Calculated properties

With GGA-PBE, we obtain for CoRu7Ge4Si4 (P1) (close pair) a lattice parameter a of 8.236 Å, a b of 8.260 Å, a unit cell dimension c of 8.343 Å and a minimum distance between the two cobalt atoms of 2.808 Å.

With r2SCAN meta-GGA, we obtain for Cd4Zn2S3Se3 (P3m1) a lattice parameter a of 4.121 Å and a unit cell dimension c of 20.47 Å.

Calculations on BaTaSbO6 (P312, trigonal) with GGA-PBEsol yield a lattice parameter a of 5.373 Å and a unit cell dimension c of 5.690 Å.

Calculations on Na4Ag4SeSTe2 (I4mm, tetragonal) with r2SCAN meta-GGA yield a lattice parameter a of 6.145 Å and a unit cell dimension c of 14.69 Å.

Calculations on chromium tantalate (CrTaO4) (I4_1md, tetragonal) with GGA-PBEsol yield a lattice parameter a of 6.574 Å, a unit cell dimension c of 5.966 Å, a density of 7.650 g/cm^3, an average nearest-neighbor distance of 1.942 Å and an average nearest-neighbor distance around Ta (CN = 6) of 1.987 Å.

With GGA-PBEsol, we obtain for SnSi2CGe2 (Imm2, orthorhombic) a lattice parameter a of 3.614 Å, a b of 3.837 Å, a unit cell dimension c of 16.45 Å, a density of 4.834 g/cm^3, an average nearest-neighbor distance of 2.226 Å and a separation of the closest pair of atoms of 2.029 Å.

Calculations on Pb6SnSe7 (I4/mmm, tetragonal) with GGA-PBE yield a lattice parameter a of 4.382 Å and a unit cell dimension c of 43.38 Å.

Calculations on Bi incorporated on the Mg sublattice in Mg2ZnO3 (P-3m1, trigonal) (substitution level 1/8) with r2SCAN meta-GGA yield a lattice parameter a of 3.100 Å, a unit cell dimension c of 7.502 Å, an average bond length at the dopant site (6 nearest neighbors) of 2.327 Å and a volume change per atom of 10.27 %.